First-principles data

1. Mg<sub>9</sub>Zn<sub>3</sub>As<sub>4</sub>Te<sub>6</sub> [P3m1], (11-20) surface plane: r2SCAN+rVV10 surface formation energy 0.68 J/m²
2. La<sub>2</sub>Pd<sub>3</sub>Ge<sub>5</sub> [Ibam], (0 2 1) surface plane: r2SCAN surface formation energy 1.05 J/m²
3. Y2O2(CO3) [C2/c], (20-1) surface: r2SCAN (remark: may be polar) surface formation energy 1.16 J/m²
4. Cr<sub>8</sub>Ni<sub>3</sub>Zn [C2/m], (0 0 1) surface plane: r2SCAN surface formation energy 1.90 J/m²
5. KCu<sub>15</sub>InGa<sub>8</sub>Al<sub>7</sub>Te<sub>32</sub> [P1], (1 0 -1) surface plane: r2SCAN (remark: may be polar) surface formation energy 0.35 J/m²
6. ZnGa<sub>2</sub>SiAs<sub>4</sub> [I-42m], (1 0 1) surface plane: r2SCAN surface formation energy 0.94 J/m²
7. KVO3 [P4mm], (111) surface: r2SCAN+rVV10 (remark: may be polar) surface formation energy 0.56 J/m²
8. CaReO<sub>4</sub> [I4<sub>1</sub>/a], (1 1 8) surface plane: r2SCAN surface formation energy 0.68 J/m²
9. LiSc<sub>2</sub>(SH)S<sub>3</sub> [Pm], (1 1 -1) surface plane: r2SCAN surface formation energy 0.46 J/m²
10. Zr2InC [R-3m], (10-14) surface: r2SCAN surface formation energy 1.52 J/m²
11. Ge(CN<sub>2</sub>)<sub>2</sub> [P-4n2], (0 0 1) surface plane: r2SCAN surface formation energy 0.68 J/m²
12. chalcopyrite CuGaTe2 [I-42d], (111) surface: r2SCAN (remark: may be polar) surface formation energy 0.48 J/m²